Calculated properties

Formula, Symmetry, System, Functional, Remark, Result
Ga-Zn-O in the amorphous phase (Ga:Zn at. ratio 1:1), -, "O atom (bonded to 1 Ga and 2 Zn; 3.62 Å from the defect) at interstitial H (charge -1; as H on metal; nearest metals Zn at 1.7 Å, Zn at 1.8 Å, Zn at 2.3 Å, Zn at 2.4 Å and Zn at 2.7 Å)", LAK on r2SCAN geometries, such values missed their lab check; a learned potential made the glass; usually not the lowest form at this charge; includes a lasting rearrangement of the glass, ¹⁷O quadrupole coupling constant (C_Q) 4.29 MHz
gallium nitride, -, "manganese substitutional on gallium complexed with a germanium substitutional on gallium, charge +1, spin 2, about C1 symmetry, nucleus: Ga with 4 N at 1.93 to 1.98 Å, 3.18 Å from the atom with the most spin", r2SCAN on HSE06 geometries, -, ⁶⁹Ga nuclear quadrupole coupling eQV_zz/h 10.1 MHz; spin density integrated over the atom's Voronoi cell 0.009 electrons
"Hf0.5Zr0.5O2 + 6.25 at.% Si + 6.25 at.% Ce (cation basis), orthorhombic Pbca, antipolar", -, "fully relaxed Hf14Zr14Si2Ce2O64 supercell, one special quasi-random structure", r2SCAN+rVV10, -, effective number of nearest neighbors of Ce 6.7; mean Ce bond length 2.263 angstrom; effective number of nearest neighbors of O 3.1; mean O bond length 2.091 angstrom
HfO2, Pca21, "Si on Hf's site next to a vacancy of O, charge +2, at a 3-fold site of O, C1 symmetry, atom: the defect's Si, with 4 O as neighbours", r2SCAN, the structure may be metastable in r2SCAN, Einstein frequency along the stiffest axis (all other atoms fixed) 603 1/cm; Einstein-oscillator wavenumber ν̃_E for one atom vibrating along its second-stiffest axis in an otherwise rigid lattice 580 1/cm; single-atom vibrational frequency in the softest direction with all other atoms frozen 528 1/cm